Simulation summary

rhombohedral ScSnO2 in R-3m; DFT-r2SCAN; modulus of elasticity in shear: 57.9 GPa; elastic modulus (E): 151 GPa; negative ratio of transverse to axial strain: 0.30; crystallographic density Dx: 5.46 g cm⁻³; hydrostatic bulk modulus: 127 GPa; universal elastic anisotropy index: 1.5
tetragonal CaAgGa2Al in I-4m2; DFT-r2SCAN; modulus of elasticity in shear: 34.2 GPa; elastic modulus (E): 88.0 GPa; negative ratio of transverse to axial strain: 0.29; crystallographic density Dx: 5.25 g cm⁻³; hydrostatic bulk modulus: 67.4 GPa; universal elastic anisotropy index: 0.17
orthorhombic MgTi4N5 in Immm; DFT-r2SCAN; modulus of elasticity in shear: 201 GPa; elastic modulus (E): 482 GPa; negative ratio of transverse to axial strain: 0.20; crystallographic density Dx: 4.99 g cm⁻³; hydrostatic bulk modulus: 268 GPa; universal elastic anisotropy index: 0.01
tetragonal Co4NiAl5 in P4/mmm; DFT-r2SCAN; modulus of elasticity in shear: 119 GPa; elastic modulus (E): 292 GPa; negative ratio of transverse to axial strain: 0.23; crystallographic density Dx: 6.22 g cm⁻³; hydrostatic bulk modulus: 179 GPa; universal elastic anisotropy index: 0.51
KC4O3SF9 in P-1; r2SCAN+rVV10; modulus of elasticity in shear: 7.9 GPa; elastic modulus (E): 20.7 GPa; negative ratio of transverse to axial strain: 0.31; crystallographic density Dx: 2.51 g cm⁻³; hydrostatic bulk modulus: 17.9 GPa; universal elastic anisotropy index: 1.0
Ba2RhPt3Ga4 in P-4m2; DFT-r2SCAN; modulus of elasticity in shear: 31.9 GPa; elastic modulus (E): 85.8 GPa; negative ratio of transverse to axial strain: 0.34; crystallographic density Dx: 9.97 g cm⁻³; hydrostatic bulk modulus: 90.3 GPa; universal elastic anisotropy index: 0.33
orthorhombic K2OsNCl5 in Pnma; DFT-r2SCAN; modulus of elasticity in shear: 8.4 GPa; elastic modulus (E): 21.3 GPa; negative ratio of transverse to axial strain: 0.27; crystallographic density Dx: 3.40 g cm⁻³; hydrostatic bulk modulus: 14.8 GPa; universal elastic anisotropy index: 0.37
La2FeCoGe2C in Cm; DFT-r2SCAN; modulus of elasticity in shear: 47.8 GPa; elastic modulus (E): 121 GPa; negative ratio of transverse to axial strain: 0.26; crystallographic density Dx: 6.94 g cm⁻³; hydrostatic bulk modulus: 81.5 GPa; universal elastic anisotropy index: 1.3
tetragonal TiCuGaSi in P4/nmm; DFT-r2SCAN; modulus of elasticity in shear: 83.1 GPa; elastic modulus (E): 205 GPa; negative ratio of transverse to axial strain: 0.23; crystallographic density Dx: 6.13 g cm⁻³; hydrostatic bulk modulus: 127 GPa; universal elastic anisotropy index: 0.28
triclinic K2U3O8(TeO3)2 in P-1; DFT-r2SCAN; modulus of elasticity in shear: 21.6 GPa; elastic modulus (E): 53.4 GPa; negative ratio of transverse to axial strain: 0.24; crystallographic density Dx: 5.89 g cm⁻³; hydrostatic bulk modulus: 26.4 GPa; universal elastic anisotropy index: 2.9
triclinic CuSeF6 in P-1; DFT-r2SCAN; modulus of elasticity in shear: 21.5 GPa; elastic modulus (E): 50.6 GPa; negative ratio of transverse to axial strain: 0.18; crystallographic density Dx: 4.12 g cm⁻³; hydrostatic bulk modulus: 21.8 GPa; universal elastic anisotropy index: 2.9
monoclinic SrNiGe in C2/m; DFT-r2SCAN; modulus of elasticity in shear: 27.2 GPa; elastic modulus (E): 69.3 GPa; negative ratio of transverse to axial strain: 0.27; crystallographic density Dx: 5.36 g cm⁻³; hydrostatic bulk modulus: 49.0 GPa; universal elastic anisotropy index: 1.8